Calculated properties

r2SCAN predicts that tetragonal La2 Pt2 Sc1 (P4/mbm, tetragonal) has a resistivity times mean free path along worst axis of 19.7 ×10⁻¹⁶ Ω m² and a spin polarisation of current of -1 %.
r2SCAN predicts that orthorhombic Co1 Ni3 P2 (Ibam, orthorhombic) has a resistivity times mean free path along worst axis of 27.0 ×10⁻¹⁶ Ω m².
r2SCAN+rVV10 predicts that monoclinic Bi1 Cd1 Sb1 (C2, monoclinic) has a resistivity times mean free path along worst axis of 366 ×10⁻¹⁶ Ω m².
r2SCAN predicts that hexagonal Bi1 C2 Ga1 Sc4 (P-6m2, hexagonal) has a resistivity times mean free path along worst axis of 446 ×10⁻¹⁶ Ω m².
r2SCAN predicts that La6Ir4Pd (I-42m) has a resistivity times mean free path along worst axis of 27.3 ×10⁻¹⁶ Ω m².
r2SCAN+rVV10 predicts that monoclinic Au1 Bi1 Mg1 Te3 (P21/m, monoclinic) has a resistivity times mean free path along worst axis of 203 ×10⁻¹⁶ Ω m².
r2SCAN predicts that ScZrPdZn (P4mm) has a resistivity times mean free path along worst axis of 21.8 ×10⁻¹⁶ Ω m².
r2SCAN gives SrNi3Si2 (P63/mmc) a resistivity times mean free path along worst axis of 315 ×10⁻¹⁶ Ω m².
r2SCAN gives tetragonal Al1 Nb14 Ti1 (P4/mmm, tetragonal) a resistivity times mean free path along worst axis of 7.36 ×10⁻¹⁶ Ω m².
r2SCAN predicts that tetragonal Al2 Ni1 Pd1 (P4/mmm, tetragonal) has a resistivity times mean free path along worst axis of 8.67 ×10⁻¹⁶ Ω m².
r2SCAN predicts that hexagonal In3 Ti4 (P6/mmm, hexagonal) has a resistivity times mean free path along worst axis of 28.7 ×10⁻¹⁶ Ω m².
r2SCAN gives hexagonal Au1 Ce1 Pb1 (P63/mmc, hexagonal) a resistivity times mean free path along worst axis of 85.6 ×10⁻¹⁶ Ω m².
r2SCAN gives HfTiZn6 (P4/mmm) a resistivity times mean free path along worst axis of 18.6 ×10⁻¹⁶ Ω m².
r2SCAN predicts that hexagonal Al3 Au2 Y1 (P6/mmm, hexagonal) has a resistivity times mean free path along worst axis of 19.5 ×10⁻¹⁶ Ω m².
r2SCAN+U gives orthorhombic Ni1 O4 Pt1 (Cmmm, orthorhombic) a resistivity times mean free path along worst axis of 779 ×10⁻¹⁶ Ω m².
r2SCAN predicts that hexagonal Au3 Hf3 Rh2 (P-62m, hexagonal) has a resistivity times mean free path along worst axis of 20.2 ×10⁻¹⁶ Ω m².
r2SCAN gives orthorhombic Ag3 Ga1 (Imm2, orthorhombic) a resistivity times mean free path along worst axis of 12.4 ×10⁻¹⁶ Ω m².
r2SCAN predicts that tetragonal Ba1 Ga1 Mg2 (P4/nmm, tetragonal) has a resistivity times mean free path along worst axis of 51.7 ×10⁻¹⁶ Ω m².
r2SCAN+rVV10 gives tetragonal Bi3 Cl3 Eu1 O4 (I4mm, tetragonal) a resistivity times mean free path along worst axis of 953 ×10⁻¹⁶ Ω m² and a spin polarisation of current of -3 %.
r2SCAN predicts that tetragonal Ga1 Pd1 Ta1 (I4mm, tetragonal) has a resistivity times mean free path along worst axis of 24.0 ×10⁻¹⁶ Ω m².
r2SCAN gives orthorhombic Bi2 La1 O8 Ru1 (Cmmm, orthorhombic) a resistivity times mean free path along worst axis of 49.6 ×10⁻¹⁶ Ω m².
r2SCAN gives hexagonal La1 P2 Pt2 Sr1 (P63/mmc, hexagonal) a resistivity times mean free path along worst axis of 703 ×10⁻¹⁶ Ω m².
r2SCAN gives orthorhombic Cu1 Hf4 Ir3 (Pmm2, orthorhombic) a resistivity times mean free path along worst axis of 22.7 ×10⁻¹⁶ Ω m².
r2SCAN predicts that Ca3Cu7Si4 (C2/m) has a resistivity times mean free path along worst axis of 39.0 ×10⁻¹⁶ Ω m².
r2SCAN gives monoclinic Ni2 Sc3 Zr2 (C2/m, monoclinic) a resistivity times mean free path along worst axis of 42.5 ×10⁻¹⁶ Ω m².
r2SCAN+rVV10 gives monoclinic Na3 Pa1 Pu2 Te6 (C2/m, monoclinic) a resistivity times mean free path along worst axis of 903 ×10⁻¹⁶ Ω m² and a spin polarisation of current of 100 %.
r2SCAN predicts that orthorhombic Pd1 Sn2 Sr1 (Cmcm, orthorhombic) has a resistivity times mean free path along worst axis of 24.3 ×10⁻¹⁶ Ω m².
r2SCAN predicts that orthorhombic Ag1 In3 Y2 (Fmmm, orthorhombic) has a resistivity times mean free path along worst axis of 22.5 ×10⁻¹⁶ Ω m² and a spin polarisation of current of 11 %.
r2SCAN predicts that Pt5Au3 (Pmmm) has a resistivity times mean free path along worst axis of 10.2 ×10⁻¹⁶ Ω m².
r2SCAN predicts that tetragonal Ir4 P2 Sn1 Sr1 (P4/mmm, tetragonal) has a resistivity times mean free path along worst axis of 38.5 ×10⁻¹⁶ Ω m².
r2SCAN predicts that tetragonal ordered Sc2Ga2.5Al0.5 (P4/m, tetragonal) has a resistivity times mean free path along worst axis of 18.1 ×10⁻¹⁶ Ω m².
r2SCAN gives orthorhombic B4 Ru5 Sc2 (Pbam, orthorhombic) a resistivity times mean free path along worst axis of 74.0 ×10⁻¹⁶ Ω m².